Simulation summary

KLiS, (100) slab, thickness ≈ 13 Å by DFT-LDA => calculated smallest direct gap 2.699 eV
(0 1 0) LaHS2 surface in P2_1/m, 13.2 Å thick by optB88-vdW => ionization potential 5.7 eV